crystal & space group & system & method & remark & result \\
\hline
aqueous-phase silicon–nitrogen bond scission by two HF in silicon nitride modeled as the Si(NH$_2$)F$_2$-N(SiH$_3$)$_2$ cluster & - & extra explicit H2O: 3, etchant: 1 mol/L, preassociated, mechanism: associative & LC-ωPBE-D3(BJ)/SMD//B3LYP-D4 & this method missed its lab check; no saddle was found, so a constrained structure stands in for it & relative Gibbs energy of TS1 (Si-F formation, 25 °C, separated reactants taken as zero) 39.7 kJ mol⁻¹ \\
diamond-cubic Ge & Fd-3m & Ag on Ge's site, at the measured lattice, charge -2, spin 1/2, about Cs symmetry, nucleus: Ge with 4 Ge at 2.45 to 2.46 Å, 6.09 Å from the atom with the most spin, mean of 2 alike & r2SCAN on HSE06 geometries & probably depends on the cell's size; sensitive to the k-mesh & net spin within the atom's Voronoi cell 0.033 electrons \\
Al$_{0.5}$Ga$_{0.5}$N(0001) that is otherwise H-covered & - & reaction NH3(g) + CH3* → NH2* + CH4(g) (exchange with a surface group; the molecule's H atom bonds to the surface group's C atom, and the rest of the molecule stays on the surface) at a surface Ga atom, H on three top atoms in four, a neighbouring Ga bears H, 1.02 nm² cell & transition-state theory on RPBE//r2SCAN+rVV10 & not checked against measurements; one random arrangement of the alloy & log10 surface reaction rate constant (s⁻¹, from the adsorbed state, 700 °C) 6.1; log10 surface reaction rate constant (s⁻¹, from the adsorbed state, 900 °C) 7.4; log10 surface reaction rate constant (s⁻¹, from the adsorbed state, 1100 °C) 8.2 \\
SiH$_2$Cl$_2$* dissociating into SiH$_2$Cl* and Cl* on Ru/Si-terminated RuSi (CsCl type) (110) precovered with 2.1 trimethylenemethane per square nanometre & - & 0.97 nm² cell, tmm: trimethylenemethane & RPBE//rev-vdW-DF2 & the surface itself rearranges; the layer rearranges into a higher form than its reference, and a lower one may exist; an adsorbed state may be short-lived; it may split as it lands; the barrier may be far too high, as the path may not begin at the reactant's lowest pose & forward activation barrier from the adsorbed reactant 0.60 eV \\
NbAs (niobium arsenide) & No. 109 & (001) facet, relaxed 17.6 Å NbAs-type slab, 1×1 surface unit cell, cut between layers 1.97 Å apart to expose niobium on one face and arsenic on the opposite face & DFT-r2SCAN & r2SCAN probably overstates the clean faces' magnetism; the clean faces are a reconstruction, which may need heat to form & E$_{vac}$ − E$_F$ (on the side cut with Nb outermost) 4.38 eV; E$_{vac}$ − E$_F$ (on the side cut with As outermost) 5.33 eV \\
β-Si3N4(0001) with 6.0 NH2 and 6.0 NH per nm² & - & band of the antisymmetric N-H stretch of NH2 bonded to Hf (the lower in wavenumber of 2 such; one mode per cell) at the reacting site after the step N-HfCl2(NH2)* + NH3 → N-HfCl(NH2)2* + HCl (earlier: HfCl4 binds at N-H and loses Cl as HCl, then NH3 replaces the grafted group's Cl with NH2, releasing HCl), 1.5 nm² cell & DFT-PBEsol & the product may have lower forms & average length of the bonds undergoing the stretching vibration 1.029 Å \\
Ir & Fm-3m & kink in the B step (close-packed, with a triangular microfacet) on the (111) surface, unreconstructed, from the vicinal (17 19 9) surface with kinks 12.2 Å apart and terraces 7.8 Å wide, mean over the Ir atoms with 9 neighbours within 3.25 Å & DFT-PBEsol & - & outward relaxation perpendicular to the vicinal surface relative to the bulk-terminated position -0.06 Å; mean bond strain with respect to the bulk crystal -1.2 %; mean energy of the filled d states (E$_F$ set to zero) -3.27 eV \\
pristine TiN(100) & - & one impact of a neutral 25 eV Ar atom, normal incidence, impact line 0.63 Å from a top N atom and 1.49 Å from a Ti atom 0.2 Å below the top, slab at 0 K, at peak force on the projectile & r2SCAN+rVV10 on r2SCAN geometries & not checked against measurements; one trajectory, not a mean & E$_{pot}$ − E$_{pot}$(slab at rest, projectile at ∞) 14.52 eV \\
Ag & Fm-3m & In on Ag's site at the coherent twin boundary on (111) & PBEsol on rescaled r2SCAN geometries (VASP) & not checked against measurements & segregation energy at the site closest to the fault plane (negative = bound) -0.027 eV \\
amorphous indium gallium zinc oxide with an atomic ratio of In:Ga:Zn = 1:4:1 & - & O atom (bonded to 3 Ga; 2.56 Å from the defect) at an O vacancy (charge +2; the missing O was bonded to 2 Ga and 1 Zn; nearest metals Ga at 2.1 Å, Ga at 2.4 Å, Ga at 2.8 Å, Ga at 3.0 Å and Zn at 3.2 Å) & DFT-r2SCAN & such values missed their lab check; a learned potential made the glass & ¹⁷O QCC (C_Q) 6.32 MHz; EFG asymmetry parameter η 0.36 \\
Mn_6 cluster on Ru(0001) fully covered with H occupying the fcc hollow sites & - & adsorbed without reacting with the surface & DFT-PBEsol & the same calculation in r2SCAN+rVV10 missed its lab check; a larger cell may hold a lower, longer shape; rests on an intact structure that is metastable against reacting with the surface & energy of the heaped or upright form relative to the flat-lying form 0.09 eV \\
Si(100)-(2×1), with one Cl on each dimer atom & - & etch step Cl2(g) → Cl (on the site's neighbour Si and the site's own Sn) + Cl (on the site's own Sn), with the surface's Si-Sn (the named bond) parted (the first reaction of Cl2 near the Sn-Si back bond of (*Si)2SnCl2; once the site has reacted with 1 Cl2; Sn in place of the reacting Si atom), 1.18 nm² cell & rev-vdW-DF2//r2SCAN+rVV10 & not checked against measurements; includes the strain of a crowded layer & initial-state adsorption energy E$_{ad}$ (negative for binding) -0.25 eV; E(product) − E(separated reactants) -1.97 eV \\
H$_2$O$_2$ cleavage of the Sc-N bond in ScF$_2$(H$_2$O)-NHSc(OH)$_2$(H$_2$O), a cluster model of ScN, in aqueous solution, with the O-O bond of H$_2$O$_2$ left intact & - & 3 additional explicit water molecules, 1 M etchant, pathway in which the metal first binds the incoming group & PBE0-D3(BJ)/SMD//B3LYP-D4 & this method missed its lab check; the change with temperature is unreliable; the metal has fewer neighbors than in many solids, so may react far more easily than its film; the metal may hold too few waters; ωB97M-V's barriers on metals are below measured ones; forms with a further bridge, which can be much lower, were left out & log10 of the reaction rate per bond in 1/s from the Eyring equation at 80 °C with 1 M etchant 7.3 \\
a-SiO$_2$ (4.1 OH/nm²) & - & C atom (in C4H10AlO; bonded to 3 H and C; one of 2 alike) of the adsorbed product of the step O-H* + AlMe2(OiPr) → O-AlMe(OiPr)* + CH4, adsorbed at an areal density of 0.69/nm² & r2SCAN+rVV10 & one small patch, and a learned potential made the glass; the surface is metastable, as it has a lower form; the product may have lower forms & C-H bond distance 1.09 Å; d_C-C 1.52 Å; z − z(top heavy atom of the adsorbate-free surface) 2.1 Å \\
amorphous InGaZnO4 & - & reaction Ga-O + NH3 → Ga-NH2 + H-O of one molecule with one Ga-O bond, at one 1.91 Å bond picked for a low transition state, with the attacked Ga bonded to 5 O, and the leaving O to 2 Ga and 1 In at angles of 104° and 105° to the bond & transition-state theory on r2SCAN+rVV10 & not checked against measurements; a learned potential made the glass; other bonds change too; the search is unsure in glasses with a metal; rough, as the saddle's unstable mode wasn't resolved; no tunnelling or back reaction & log10 per-bond rate (s⁻¹, equilibrated with 1 bar of gas, 400 °C) 2.6; log10 per-bond rate (s⁻¹, equilibrated with 1 bar of gas, 900 °C) 3.6 \\
the aqueous cleavage of the Si-N bond of Si(NH2)3-NH2 (a cluster model of silicon nitride) by HF2⁻ & - & 1 further explicit water, etchant at 1 mol/L, associative path & ωB97M-V/C-PCM//B3LYP-D4 & this method missed its lab check; the change with temperature is unreliable; with so few waters the barrier may be far off; ωB97M-V's Si-N barriers are far below those from measured etch rates & log10 of the reaction rate per bond in 1/s from the Eyring equation at 80 °C with 1 M etchant 1.6 \\
perovskite-phase BaTiO$_3$ with Nd occupying 1 of the Ba sites and Al occupying 1 of the Ti sites in 8 formula units & - & single stress-free SQS, space group R3m, pseudocubic axes a ≤ b ≤ c, single-domain response at 0 K and constant strain & r2SCAN+rVV10 with PBEsol's Born charges and ε∞ & this method missed its lab check; the cell is polar, so this may be a frozen ferroelectric's response & lowest principal value of the static dielectric constant κ 50.9; second-largest eigenvalue of the total (electronic + ionic) dielectric tensor 107; maximum principal static relative permittivity 107 \\
Si vacancy near the SiO$_2$/SiC (4H) interface on the polar faces, structure model 3 & - & distance 5.8 Å into the 4H-SiC layer from interface 1, 4H-SiC Si-face (0001) / SiO$_2$, site with 4 bonds to C & DFT-HSE06 & one site in one model; this method missed its lab check & ε(-1/-2) − E$_{VBM}$, 4H-SiC 2.50 eV; -1/-2 charge-transition level with respect to the 4H-SiC CBM, positive below it 0.64 eV; thermodynamic charge-state transition energy (-1/-2) measured from the valence band top of amorphous SiO$_2$ 4.94 eV; trap depth below the conduction band of amorphous SiO$_2$, -1/-2 transition 2.53 eV; ε(-2/-3) − E$_{VBM}$, 4H-SiC 2.91 eV; -2/-3 charge-transition level with respect to the 4H-SiC CBM, positive below it 0.23 eV \\
an O vacancy near the interface of orthorhombic Hf0.5Zr0.5O2(100) on amorphous Al2O3 & - & 2.3 Å into the amorphous Al2O3 from interface 1, at a site bonded to 3 Al & HISS & one site in one model; shallow levels aren't counted; a lower structure may be missing & preferred charge state with E$_F$ at the top of the valence band of orthorhombic Hf$_{0.5}$Zr$_{0.5}$O$_2$ 2 e; lowest-energy charge state with the Fermi level at the conduction-band minimum of orthorhombic Hf$_{0.5}$Zr$_{0.5}$O$_2$ 0.00 e \\
O vacancy occupied by a single H atom in amorphous In-Ga-Sn-O (In:Ga:Sn = 4:1:1) & - & average over sites & HSE06 (relaxed in HSE06) + transition-state theory with r2SCAN prefactors & a learned potential made the glass; not checked against measurements; in r2SCAN it would probably ionise first at some sites & log10 rate constant (s⁻¹) at 100 °C for M–H → M′–H transfer over the lowest barrier, q = +1 -11.6; log10 rate constant (s⁻¹) at 250 °C for M–H → M′–H transfer over the lowest barrier, q = +1 -4.5; log10 rate constant (s⁻¹) at 400 °C for M–H → M′–H transfer over the lowest barrier, q = +1 -0.6 \\
Ta4N5 & I4/m & interstitial C, most stable site, C next to 1 N, host N displaced off the lattice sites & DFT-r2SCAN & rough, from a coarse k-mesh & defect relaxation volume 5.6 Å³ \\
CuAl2 & I4/mcm & randomly placed Ta atoms on Al sites, 11.9 per 100 lattice sites, or 18% of the Al sites, atoms at rest, averaged over directions & LDA + Kubo-Greenwood on PBEsol geometries & - & residual (zero-temperature) resistivity 116 μΩ-cm; ratio of residual resistivity ρ$_0$ to defect content 9.7 μΩ cm per % of sites \\
third intermediate in the aqueous oxidation of the Ge-Si bond of Ge(SiH3)2(OH)-SiH3 (a cluster model of SiGe) by H2O2 & - & 3 further explicit waters, etchant at 1 mol/L, multistep oxidation; at this point: with the bond broken and nothing in its place & ωB97M-V/SMD//B3LYP-D4 & - & IAO atomic charge at the Ge centre -0.09 e; IAO charge on the leaving Si 1.01 e \\
gaseous InMe2(Me-amd) & - & name: (N,N'-dimethylacetamidinato)dimethylindium & G0W0@ωB97X-D3(BJ)//ωB97X-D3(BJ) & not checked against measurements & BE of occupied level 14 (levels counted from the highest, degeneracies grouped) 16.2 eV; BE of occupied level 15 (levels counted from the highest, degeneracies grouped) 17.2 eV; BE of occupied level 16 (levels counted from the highest, degeneracies grouped) 21.0 eV; BE of occupied level 17 (levels counted from the highest, degeneracies grouped) 21.1 eV; BE of occupied level 18 (levels counted from the highest, degeneracies grouped) 22.5 eV; BE of occupied level 19 (levels counted from the highest, degeneracies grouped) 23.1 eV \\